Cu2HgTiSSe3 in Cm | HSE | computed band-gap energy: 0.98 eV
tetragonal ReNCl4 in I4, external pressure of 6 GPa | r²SCAN+rVV10 | computed band-gap energy: 0.90 eV
orthorhombic AlW2C2 in Immm | r²SCAN | computed band-gap energy: 0.00 eV
orthorhombic MgRhCuGa in Pmmm | GGA-PBEsol | computed band-gap energy: 0.00 eV
cubic NiZrF6 in Fm-3m, +0.75% (001) biaxial strain | PBE0-1/3 | computed band-gap energy: 8.98 eV
tetragonal FeCu2Ga4 in I4/mmm, -3% (100) biaxial strain | HSE | computed band-gap energy: 0.00 eV
triclinic Ag2Ga2SeSTe2 in P1 | HSE | computed band-gap energy: 1.41 eV
rhombohedral WAu5 in R32 | vdW-DF-cx | computed band-gap energy: 0.00 eV
IrRh2Te3S6 in C2/m | HSE | computed band-gap energy: 0.00 eV
tetragonal TiNi4Al5 in P4/mmm | HSE | computed band-gap energy: 0.00 eV
orthorhombic TaRuAgNi in Pmmm | GGA-PBEsol | computed band-gap energy: 0.00 eV
monoclinic F in P21/c | r²SCAN+D3(BJ) (remark: doubtful: it relaxed to a cell whose proportions differ from the given one's by over 8%) | computed band-gap energy: 3.34 eV
tetragonal HfSnO4 in P-421m | GGA-PBEsol | computed band-gap energy: 2.57 eV
MgGa3O in Pm-3m | r²SCAN+rVV10 | computed band-gap energy: 0.00 eV
hexagonal Zr2Se in P63/mmc | revTPSS | computed band-gap energy: 0.00 eV
orthorhombic ordered WS1.5Se0.5 in Imm2 | SCAN | computed band-gap energy: 0.00 eV
tetragonal Ti2IrPtGe2 in P-4m2 | HSE | computed band-gap energy: 0.00 eV
tetragonal CuZn2GaTe4 in I-42m, -1.6% (100) biaxial strain | GLLB-SC | computed band-gap energy: 1.38 eV
cubic ordered Sr0.75Ca0.25S in Pm-3m | HSE | computed band-gap energy: 3.45 eV
trigonal NiS2 in P-3m1, keeping the NiSe2 lattice | HSE | computed band-gap energy: 0.00 eV; vs measured: unstrained NiS2 (pyrite, Pa-3): band gap = 0.3 eV
orthorhombic Zr2TaNbGe2 in Immm, -1.5% (001) biaxial strain | HISS | computed band-gap energy: 0.00 eV
tetragonal CsCaAs in P4/nmm | evGW0@r²SCAN | computed band-gap energy: 2.63 eV
WSi2C3 in P63mc | HSE | computed band-gap energy: 0.00 eV
tetragonal Cd2AsI in I-42d, external pressure of 3 GPa | HSE | computed band-gap energy: 1.60 eV
rhombohedral GaAl3P2As2 in R3m | HSE | computed band-gap energy: 2.06 eV
tetragonal AgGaSnS4 in I-4 | RS-DDH | computed band-gap energy: 2.73 eV
monoclinic HfSnSe3S in Cm | rVV10 | computed band-gap energy: 0.47 eV
tetragonal WMn2Pt in P4/mmm, +1.6% [110] uniaxial strain, lateral dimensions fixed | WC | computed band-gap energy: 0.00 eV
cubic CdLa3O in Pm-3m, -1% uniaxial strain parallel to [110] | HSE | computed band-gap energy: 0.00 eV
trigonal ordered Ga0.5Al0.5N in P3m1 | DFT-LDA | computed band-gap energy: 3.02 eV
fluorite-type SrCl2 in Fm-3m, +2.4% (111) biaxial strain | GW (G₀W₀@LDA) | computed band-gap energy: 7.52 eV; vs measured: unstrained SrCl2 (Fm-3m): band gap = 7.5 eV
tetragonal Cd4ZnSeTe4 in I-4m2, -0.75% (001) biaxial strain | r²SCAN0 | computed band-gap energy: 2.37 eV